Simulation summary

| Crystal | System | Method | Remark | Average phonon-defect relaxation rate 1/τ at 2 THz, force-constant change only [ns⁻¹] | Average phonon-defect relaxation rate 1/τ at 3 THz, force-constant change only [ns⁻¹] | Average phonon-defect relaxation rate 1/τ at 4 THz, force-constant change only [ns⁻¹] | Average phonon-defect relaxation rate 1/τ at 6 THz, force-constant change only [ns⁻¹] | Average phonon-defect relaxation rate 1/τ at 8 THz, force-constant change only [ns⁻¹] | Average phonon-defect relaxation rate 1/τ at 12 THz, force-constant change only [ns⁻¹] |
|---|---|---|---|---|---|---|---|---|---|
| beta-silicon carbide | indium incorporated on the silicon sublattice (In_Si), net charge -1 per defect, number density 1 x 10^20/cm^3, scattering by free charge carriers excluded | PBEsol (partly with r2SCAN force constants) + T-matrix and Boltzmann transport | the same calculation in r2SCAN missed its lab check on dopants that give free carriers; the defect's scattering is probably a little low; from a small supercell, whose images affect the defect strongly | 0.030 | 0.18 | 0.86 | 16 | 84 | 33 |